stack of MoS2, WS2 and WS2 (bottom to top) in AbA BaB CbC stacking, site order bottom to top, uppercase = anion, coherently strained layers by r²SCAN+rVV10 (remark: not checked against measurements) -> transferred electron density Δn from layer 1 (lower) to layer 2 (upper) -0.98 ×10¹² cm⁻², transferred electron density Δn from layer 2 (lower) to layer 3 (upper) -1.61 ×10¹² cm⁻²
a stack of MoSe2, MoSe2 and WSe2 (bottom to top) in AbA BaB CbC stacking, sites lettered from the bottom, anions in capitals, strained to a common lattice by r²SCAN+rVV10 (remark: not checked against measurements) -> transferred electron density Δn from layer 1 (lower) to layer 2 (upper) -0.08 ×10¹² cm⁻², transferred electron density Δn from layer 2 (lower) to layer 3 (upper) -2.45 ×10¹² cm⁻²